At the r2SCAN level, CuFr2F6 [I4/mmm] shows a 3d orbital population per Cu atom (occupied states) of 8.6, a band center ε_3d − E_VBM of occupied Cu states of -4.31 eV, a 2p orbital population per F atom (occupied states) of 5.6 and a band center ε_2p − E_VBM of occupied F states of -2.02 eV.

At the r2SCAN+rVV10 level, C16H36Ag2N8O8 [P-1] shows a m_h* (DOS) of 11 m_0, an effective DOS N_v (T = 300 K) of 9.3e+20 per cm³ and a ΔE(VB1–VB2) of 0.05 eV.

According to r2SCAN, PtMnTi2C [P4/mmm] has a volume per atom of 13.5 Å^3/atom.

At the r2SCAN+rVV10 level, orthorhombic K3SbS4 shows a nearest-neighbour Sb–S distance of 2.35 angstrom and a nearest-neighbour K–S distance of 3.10 angstrom.

According to r2SCAN, the 121Sb Mössbauer spectrum of Sr2ScPd3Sb4 [P-4m2] has a site-averaged isomer shift δ_IS (rel. to InSb) of 0.50 mm/s.

At the r2SCAN shifted to the HSE06 gap level, PdHgF4 [P21/c] shows a calculated absorption onset relative to the band gap of 0.58 eV, a direct optical absorption onset E_onset at 10 μm⁻¹ of 3.47 eV, an α at 589 nm (direct transitions only) of 0.00 per μm and an ideal solar cell efficiency for a 0.5 μm thick absorber with direct absorption only of 5.2 %.

According to HSE06, FrVS2O8 [P-3] has a calculated minimum direct band gap of 3.45 eV and a bandgap calculated with spin–orbit coupling (SOC) of 3.22 eV.

At the r2SCAN+rVV10 shifted to the HSE06 gap level, Re3CsS4Br2 [P21/c] shows a refractive index n along [010] at λ = 589 nm of 2.75, a refractive index at 589 nm at 36° to the c axis of 2.79 and an index of refraction at 12° to the a-axis for a wavelength of 589 nm of 2.94.

According to HSE06, UGeI6 [C2/m] has a calculated band-gap energy of 2.02 eV.

According to r2SCAN, CuPt2Ni8 [C2/m] has a magnetic polarization J of 0.60 T and a Fermi-level spin polarization of -70 %.

At the r2SCAN level, AuMoV2 [P4/nmm] shows an interband ε_2 averaged over 800–2500 nm of 60.

According to r2SCAN+rVV10, SnAs4Te7 [P-3m1] has a Pugh's ductility index (B/G) of 1.47, a longitudinal sound velocity v_L of 3.31 km s⁻¹, a shear wave velocity of 1.97 km s⁻¹, a mean sound velocity v_m of 2.19 km s⁻¹, a θ_D of 213 K and an amorphous limit of the lattice thermal conductivity of 0.43 W/m-K.

According to r2SCAN, NpAuLi2O6 [C2/m] has a calculated band-gap energy of 0.73 eV.

At the r2SCAN+rVV10 level, C6H5N5 [Cc] shows a C11 of 17.2 GPa, a C12 of 12.2 GPa, a C13 of 13.4 GPa, a C22 of 54.5 GPa, a C23 of 36.8 GPa and a C33 of 47.4 GPa.

At the r2SCAN+rVV10 level, BiGaIn2 [P4/mmm] shows an interband contribution to ε_2 at 0.5 eV of 123, an interband contribution to ε_2 at 0.75 eV of 85, an interband contribution to ε_2 at 1 eV of 51, an interband contribution to ε_2 at 1.25 eV of 52, an interband contribution to ε_2 at 1.5 eV of 39 and an interband contribution to ε_2 at 2 eV of 22.

According to r2SCAN, Ni9Sb2As [P4/mmm] has a magnitude of the spin contribution to the nickel magnetic moment in the presence of SOC of 0.15 μB and a net spin moment with SOC of 1.32 μB per formula unit.